Within r2SCAN, a periodically ordered alloy containing 1 Sn_Ge per 16 Ge lattice sites in germanium (Ge) (Fd-3m, cubic) (cell formula Ge₁₅Sn, SG F-43m, charge 0, shear plane (111), shear direction [11-2], other σij = 0) is found to have a separation of the germanium–tin neighbours most extended by the load when sheared to 38.5% strain of 2.706 angstrom.

Within LAK on r2SCAN geometries, an O atom (bonded to 2 In and 2 Zn at 1.99 to 2.34 Å) in a-InZnO (In:Zn = 1:2) (non-defective cell, melt-quench realization 7) (remark: such values missed their lab check; a learned potential made the glass) is found to have a C_Q(¹⁷O) of 3.39 MHz.

The Si-S pair (Si_C–S_C) in 4H-silicon carbide (4H polytype, charge 0, C1 symmetry, local vibrational mode: the 3rd highest of 3, in a phonon gap) was studied in r2SCAN (remark: its lab check passed, but had no case like this), where its harm. freq. equals 653 cm^-1 and its ω_harm (defect ²⁸Si → ³⁰Si) equals 645 cm^-1.

Within harmonic transition-state theory on optB88-vdW//rev-vdW-DF2, the reaction Ni(iPr-dad)2* → Ni(iPr-dad)* + iPr-dad* on Ni/Si-terminated NiSi(111) precovered with 2.6 H per nm² (1.54 nm² cell, iPr-dad: 1,4-diisopropyl-1,4-diazabutadiene) (remark: the same calculation in rev-vdW-DF2 missed its lab check on clean surfaces' barriers; the layer rearranges into a higher form than its reference, and a lower one may exist; DFT didn't follow the whole path; the saddle is mainly another motion than the bond's breaking; may be too fast, as any rise to the separated fragments isn't counted) is found to have a base-10 logarithm of the forward reaction rate constant in s⁻¹ at 200 °C of 1.4, a base-10 logarithm of the forward reaction rate constant in s⁻¹ at 300 °C of 3.3 and a base-10 logarithm of the forward reaction rate constant in s⁻¹ at 400 °C of 4.6.

The N-Hf pair (N_O–Hf_Zr) in monoclinic zirconium dioxide (P2₁/c, monoclinic) (charge +4, at a 3-fold site of O, C1 symmetry, local vibrational mode: the highest of 2) was studied in HSE06 at r2SCAN's lattice (remark: its lab check passed, but had no case like this), where its harm. freq. equals 1190 cm^-1.

Within RPBE, Br-doped Σ3 (112)[1-10] symmetric tilt grain boundary in bcc Mo (1 solute atom per 0.73 nm²) (remark: the same calculation in r2SCAN missed its lab check) is found to have a lowest segregation energy, referenced to a substitutional site in bulk Mo (negative values favour segregation) of -0.44 eV.

Within r2SCAN with semicore states, an O atom (bonded to 3 Ga at 1.82 to 2.10 Å) in a-InGaO (In:Ga = 1:1) (non-defective cell, melt-quench realization 6) (remark: such values missed their lab check; a learned potential made the glass) is found to have a C_Q(¹⁷O) of 5.18 MHz.

In-O bond scission in In(OH)₂(H₂O)-OSi(OH)₃ (In silicate cluster model) by H₂O₂ in water without O-O bond cleavage (3 additional explicit H₂O, etchant at 1 mol L⁻¹, path starting with binding of the new group at the metal center) was studied in LC-ωPBE-D3(BJ)/SMD//B3LYP-D4 (remark: this method missed its lab check; a structure keeps a stray imaginary mode; includes the metal's uptake of water; the metal may hold too few waters; forms with a further bridge, which can be much lower, were left out), where its G(TS4) − G(separated reactants) for In-O cleavage at 25 °C equals 15.1 kJ/mol.